Computed values

Formula  System  Theory  Remark  Result
bare Mo(110)  ordered monolayer of the thiol C4H10S (R-SH → RS* + ½ H2, R = butyl), 4.77 molecules per nm², 1 per cell  r2SCAN+rVV10 on rev-vdW-DF2 geometries  this kind of calculation missed its lab check; such changes were mostly too negative  change in work function after coating (Δφ) -2.31 eV
pristine (111) facet of Cu  ordered monolayer of the thiol C8H18S (R-SH → RS* + ½ H2, R = octyl), packing density 5.21 molecules/nm², 2 per supercell  r2SCAN+rVV10 on rev-vdW-DF2 geometries  this kind of calculation missed its lab check; without the metal adatoms that real thiolates bind; such changes were mostly too negative  change in work function after coating (Δφ) -1.45 eV
(0001)-oriented alpha-quartz SiO2 substrate with 9.7 geminal surface hydroxyls per nm²  ordered monolayer of the silanetriol C10H7F17O3Si (O-H* + R-Si(OH)3 → O-Si(OH)2R* + H2O, R = 1H,1H,2H,2H-perfluorodecyl), packing density 3.25 molecules/nm², 2 per supercell  optB88-vdW on rev-vdW-DF2 geometries  this kind of calculation missed its lab check; such changes were mostly too negative; the silanes aren't cross-linked  WF shift vs. uncoated substrate (flat-band vacuum-level step) 1.38 eV
pristine (0001) facet of Ru  ordered monolayer of the sulfonic acid C12H26O3S (R-SO3H → RSO3* + ½ H2, R = dodecyl), packing density 4.54 molecules/nm², 2 per supercell  BEEF-vdW on rev-vdW-DF2 geometries  this kind of calculation missed its lab check; such changes were mostly too negative  change in work function after coating (Δφ) -2.82 eV
clean TiN(100) surface  ordered monolayer of the carboxylic acid C5H10O2 (R-COOH → RCOO* + ½ H2, R = butyl), packing density 3.2 molecules/nm², 2 per supercell  rev-vdW-DF2  this kind of calculation missed its lab check; such changes were mostly too negative  change in work function after coating (Δφ) 0.20 eV
bare W(110)  ordered monolayer of the carboxylic acid C13H10O2 (R-COOH → RCOO* + ½ H2, R = biphenyl-4-yl), 4.72 molecules per nm², 2 per cell  rev-vdW-DF2  this kind of calculation missed its lab check; such changes were mostly too negative  change in work function after coating (Δφ) -2.16 eV
bare anatase TiO2(101)  ordered monolayer of the carboxylic acid C19H38O2 (R-COOH → RCOO* + H*, R = octadecyl, H* on a surface anion), 5.17 molecules per nm², 2 per cell  BEEF-vdW on rev-vdW-DF2 geometries  this kind of calculation missed its lab check; such changes were mostly too negative  WF shift vs. uncoated substrate (flat-band vacuum-level step) -0.87 eV
bare Ta(110)  ordered monolayer of the carboxylic acid C9H18O2 (R-COOH → RCOO* + ½ H2, R = octyl), 5.21 molecules per nm², 2 per cell  optB88-vdW on rev-vdW-DF2 geometries  this kind of calculation missed its lab check; such changes were mostly too negative; noisy by about 0.05 eV; a carboxylate has bent over, and binds through its carbon too  change in work function after coating (Δφ) -1.52 eV
hydroxylated α-Al2O3(0001) (15.3 bridging OH/nm²)  ordered monolayer of the silanetriol C11H26O3Si (O-H* + R-Si(OH)3 → O-Si(OH)2R* + H2O, R = undecyl), packing density 3.41 molecules/nm², 2 per supercell  optB88-vdW on rev-vdW-DF2 geometries  this kind of calculation missed its lab check; such changes were mostly too negative; the silanes aren't cross-linked  WF shift vs. uncoated substrate (flat-band vacuum-level step) 1.49 eV
bare Cu2O(111)  ordered monolayer of the sulfonic acid C12H26O3S (R-SO3H → RSO3* + H*, R = dodecyl, H* on a surface anion), 4.84 molecules per nm², 3 per cell  rev-vdW-DF2  this kind of calculation missed its lab check; such changes were mostly too negative; a non-stoichiometric surface may be more stable; not every molecule is bonded to the surface; protons moved, so the layer isn't quite the equation's product; includes a rearrangement of the surface  WF shift vs. uncoated substrate (flat-band vacuum-level step) -0.42 eV
pristine (0001) facet of Co  ordered monolayer of the thiol C11H24S (R-SH → RS* + ½ H2, R = undecyl), packing density 3.81 molecules/nm², 1 per supercell  r2SCAN+rVV10 on rev-vdW-DF2 geometries  this kind of calculation missed its lab check; such changes were mostly too negative  change in work function after coating (Δφ) -1.85 eV
bare (001)-oriented monoclinic WO3 surface  ordered monolayer of the carboxylic acid C13H26O2 (R-COOH → RCOO* + H*, R = dodecyl, H* on a surface anion), packing density 1.84 molecules/nm², 1 per supercell  rev-vdW-DF2  this kind of calculation missed its lab check; such changes were mostly too negative; protons moved, so the layer isn't quite the equation's product  WF shift vs. uncoated substrate (flat-band vacuum-level step) -1.28 eV